Simulation summary

Sr2AgSn2 in C2/m, #12
functional: r2SCAN
bulk modulus B: 41 GPa

Re3As7 in Im-3m
functional: r2SCAN
bulk modulus B: 173 GPa

Y2Rh3Ir2B4 in Fmmm, #69
functional: r2SCAN
bulk modulus B: 210 GPa

V6CoGe in Pm-3, #200
functional: r2SCAN
bulk modulus B: 197 GPa